Task: estimate the r2SCAN with HSE06 band edges result for Sc₃Si₅ on an AlAs(110) substrate (remark: this method failed a lab check: a barrier's change between two contacts on one III–V crystal; this method failed a lab check: a barrier's change between two nitrides or other such compounds on Si or Ge).
Answer: electron barrier 0.587 eV and hole barrier 1.41 eV

Q: What does r2SCAN+rVV10 with HSE06 band edges give for Pt(100) on a SnSe(010) (Cmcm) substrate (remark: this method failed a lab check: a barrier's change between two metals on one substrate)?
A: The electron barrier is 0.0784 eV and the hole barrier is 0.411 eV.

Task: estimate the r2SCAN+rVV10 with HSE06 band edges result for Pnma PtSi(011) on P21/c GeS2(001) (remark: this method failed a lab check: a barrier's change between two metals on one substrate).
Answer: electron barrier 1.78 eV and hole barrier 1.68 eV

Task: estimate the r2SCAN+rVV10 with HSE06 band edges result for Fm-3m Ir(110) on I-42d CuGaSe2(110) (remark: this method failed a lab check: a barrier's change between two metals on one substrate).
Answer: electron barrier 0.487 eV and hole barrier 0.876 eV

Task: estimate the r2SCAN+rVV10 with HSE06 band edges result for Cmcm NiB(010) on Pca21 ZrO2(110) (remark: this method failed a lab check: a barrier's change between two metals on one substrate).
Answer: electron barrier 2.40 eV and hole barrier 3.10 eV

Task: estimate the r2SCAN+rVV10 with HSE06 band edges result for Im-3m Mo(110) on C2/m Lu2Si2O7(110) (remark: this method failed a lab check: a barrier's change between two metals on one substrate).
Answer: electron barrier 1.85 eV and hole barrier 4.87 eV

Q: What does r2SCAN+rVV10 with HSE06 band edges give for Ac(100) on a BaO(100) substrate (remark: this method failed a lab check: a barrier's change between two metals on one substrate)?
A: The electron barrier is 0.0545 eV and the hole barrier is 3.17 eV.

Q: What does r2SCAN+rVV10 with HSE06 band edges give for Ta₃Al₂C(110) on a c-BN(110) substrate (remark: this method failed a lab check: a barrier's change between two metals on one substrate)?
A: The electron barrier is 2.86 eV and the hole barrier is 2.93 eV.